Computed values

Si hopping along Si⁰-Si²⁺-O at a Si(110)/SiO2 interface, model D (entry 25: Si-Si 2.35 Å, Si-O-Si 134°) / r2SCAN (VASP, relaxed) / formation energy with respect to the atom in crystalline silicon: 2.46 eV / migration energy: 1.33 eV